Crystal & Space group & Case & Functional & Result \\
\hline
CdBr2 (cadmium(II) bromide) & - & Ga_Cd center in a sheet, 1/12 substitution & HSE06 hybrid DFT & computed maximum gap around the Fermi energy 2.173 eV; computed energy gap between occupied and unoccupied states 1.093 eV; net spin magnetic moment per cell 1 μ_B; largest on-site spin moment 0.402 μ_B \\
cubic cadmium selenide & F-43m & Mn_Cd center, 6.25% Mn substitution & DFT (PBEsol) & net spin magnetic moment per cell 5.002 μ_B; largest on-site spin moment 4.189 μ_B \\